Li2BiSbSeS3 (R3m)
functional: r²SCAN+rVV10
D_calc: 5.06 g/cm3
decomposition energy ΔE_d (compound minus competing phases): 26 meV per atom
cohesive energy per atom: 3.35 eV per atom

MgAu4Zn3 (R-3m)
functional: r²SCAN
D_calc: 13.05 g/cm3
decomposition energy ΔE_d (compound minus competing phases): 4 meV per atom
density of states at the Fermi level: 0.25 per eV per atom

hexagonal BaNb3S6 (P-62m)
functional: r²SCAN
D_calc: 4.30 g/cm3
decomposition energy ΔE_d (compound minus competing phases): -74 meV per atom
cohesive energy per atom: 5.52 eV per atom
density of states at the Fermi level: 0.37 per eV per atom

orthorhombic Cs2YBi (Cmcm)
functional: r²SCAN
D_calc: 3.73 g/cm3
decomposition energy ΔE_d (compound minus competing phases): 125 meV per atom
cohesive energy per atom: 2.39 eV per atom
density of states at the Fermi level: 0.90 per eV per atom

cubic Ca2CoH6 (Fm-3m)
functional: r²SCAN
D_calc: 2.84 g/cm3
decomposition energy ΔE_d (compound minus competing phases): -27 meV per atom
cohesive energy per atom: 3.12 eV per atom
density of states at the Fermi level: 0.11 per eV per atom

orthorhombic PdGeSe (Pca21)
functional: r²SCAN+rVV10
D_calc: 7.72 g/cm3
decomposition energy ΔE_d (compound minus competing phases): -32 meV per atom
cohesive energy per atom: 4.19 eV per atom

cubic ordered CdSe0.75S0.25 (P-43m)
functional: r²SCAN
D_calc: 5.34 g/cm3
decomposition energy ΔE_d (compound minus competing phases): 5 meV per atom
cohesive energy per atom: 2.62 eV per atom

rhombohedral MgSc3CrZr3N8 (R-3m)
functional: r²SCAN
D_calc: 5.50 g/cm3
cohesive energy per atom: 6.36 eV per atom
density of states at the Fermi level: 0.155 per eV per atom

tetragonal CoCu6Ga3 (P4/mmm)
functional: r²SCAN
D_calc: 8.90 g/cm3
decomposition energy ΔE_d (compound minus competing phases): 59 meV per atom
cohesive energy per atom: 3.72 eV per atom
density of states at the Fermi level: 0.27 per eV per atom

orthorhombic Th2S3 (Pnma)
functional: r²SCAN
D_calc: 7.92 g/cm3
decomposition energy ΔE_d (compound minus competing phases): 0 meV per atom
cohesive energy per atom: 6.38 eV per atom
density of states at the Fermi level: 0.43 per eV per atom
expt.: density = 7.87 g/cm³ (orthorhombic)

alpha-TiNI (Pmmn)
functional: rev-vdW-DF2
D_calc: 5.01 g/cm3
decomposition energy ΔE_d (compound minus competing phases): 30 meV per atom

trigonal ordered HgW1.5Mo0.5Se3S (P-3m1)
functional: r²SCAN+rVV10
D_calc: 8.90 g/cm3
decomposition energy ΔE_d (compound minus competing phases): 16 meV per atom
cohesive energy per atom: 4.52 eV per atom

Ti3Pt2CuO (Fd-3m)
functional: r²SCAN
D_calc: 10.84 g/cm3
cohesive energy per atom: 5.94 eV per atom
density of states at the Fermi level: 0.46 per eV per atom

rhombohedral LiCm7O12 (R-3)
functional: r²SCAN
D_calc: 10.97 g/cm3
decomposition energy ΔE_d (compound minus competing phases): 10 meV per atom
cohesive energy per atom: 6.36 eV per atom
density of states at the Fermi level: 0.59 per eV per atom

RbBiO2 (C2/c)
functional: r²SCAN
D_calc: 6.34 g/cm3
cohesive energy per atom: 3.64 eV per atom

rhombohedral NH4CuSO3 (R-3)
functional: r²SCAN+U
D_calc: 2.58 g/cm3
decomposition energy ΔE_d (compound minus competing phases): 75 meV per atom
expt.: NH4CuSO3 (hexagonal, R-3m): density = 2.72 g/cm³ (X-ray density)

trigonal HfNb3C4 (P-3m1)
functional: GGA-PBEsol
D_calc: 9.31 g/cm3
decomposition energy ΔE_d (compound minus competing phases): 35 meV per atom
density of states at the Fermi level: 0.46 per eV per atom

HgTiO3 (R-3c)
functional: r²SCAN
D_calc: 8.62 g/cm3
decomposition energy ΔE_d (compound minus competing phases): 73 meV per atom
cohesive energy per atom: 4.82 eV per atom

trigonal Na7YSeS (P3m1)
functional: r²SCAN
D_calc: 1.76 g/cm3
decomposition energy ΔE_d (compound minus competing phases): 59 meV per atom
cohesive energy per atom: 2.49 eV per atom
density of states at the Fermi level: 0.34 per eV per atom

triclinic TlSbSeS (P-1)
functional: r²SCAN+rVV10
D_calc: 6.43 g/cm3
decomposition energy ΔE_d (compound minus competing phases): 15 meV per atom
cohesive energy per atom: 3.12 eV per atom

orthorhombic In18O19 (Imm2)
functional: r²SCANh
D_calc: 5.96 g/cm3
decomposition energy ΔE_d (compound minus competing phases): 42 meV per atom

KZr2Ni2Bi3 (P3m1)
functional: r²SCAN
D_calc: 7.88 g/cm3
cohesive energy per atom: 4.07 eV per atom

hexagonal MnNiAs (P-62m)
functional: r²SCAN
D_calc: 7.63 g/cm3
decomposition energy ΔE_d (compound minus competing phases): 18 meV per atom
cohesive energy per atom: 3.98 eV per atom
density of states at the Fermi level: 0.37 per eV per atom

cubic Ge31Si (I-43m)
functional: r²SCAN
D_calc: 5.20 g/cm3
decomposition energy ΔE_d (compound minus competing phases): 0 meV per atom
cohesive energy per atom: 3.90 eV per atom